formula	symmetry	system	functional	remark	result
cubic SnF₃ (001)	Fm3̄m	8.7 Å thick layer	DFT-PBEsol	-	electron affinity 4.43 eV
rhombohedral Cd₆HgS₆Se	R3m	V(S) (q = 0) center (site 1 of 6), vs. pure elements, 42 atoms/cell	MACE-MPA-0 (machine-learned potential)	-	defect formation enthalpy ΔHf 1.53 eV
orthorhombic TiNb₂WAl₁₂	Cmm2	-	HSE12s	-	DOS near EF (about ±0.4 eV) 0.145 states/eV per atom
hexagonal IrB₃	P6̄m2	-	r2SCAN+D3(BJ)+SOC	-	DOS near EF (about ±0.2 eV) 0.383 states/eV per atom; average vF 5.785 10⁵ m/s
tetragonal NbNi₂ (001)	I4/mmm	15.6 Å thick layer	DFT-r2SCAN	doubtful: the average over energy may be far from the value at the Fermi level itself, and can even change the other way	DOS near EF (about ±0.2 eV) 0.677 states/eV per atom
tetragonal Zr₄Zn₃Al	P4/mmm	-	DFT-HSE06	doubtful: it includes the strain energy of another functional's geometry	ΔHf -0.31 eV per atom
tetragonal Ta₄V₃Rh	P4/mmm	W(Ta) center, 1/16 substitution	HISS	-	DOS near EF (about ±0.4 eV) 0.766 states/eV per atom
orthorhombic Mn₂HfWO₈ (010)	Cmmm	10.5 Å thick layer	HSEsol	not the ground state	VBM depth below vacuum 7.64 eV
Mg2AuAg	-	(110) film, about 9 Å thick, with Cu for the outermost Ag	HSEsol	doubtful	DOS near EF (about ±0.2 eV) 0.306 states/eV per atom
monoclinic ordered Sc₃Sn₀.₅Ge₀.₅S₂	C2/m	-	DFT-r2SCAN	-	ΔHf -1.66 eV per atom
tetragonal FeCoPt₄Ni₄ (110)	P4mm	3.8 Å thick layer	DFT-PBEsol	-	surface formation energy 2.45 J m-2
rhombohedral Ba₂BiI	R3̄m	-	SevenNet-l3i5 (machine-learned potential)	doubtful: it relaxed to a cell whose proportions differ from the given one's by over 8%; without LO-TO splitting	ω_max(Γ) 78 cm^-1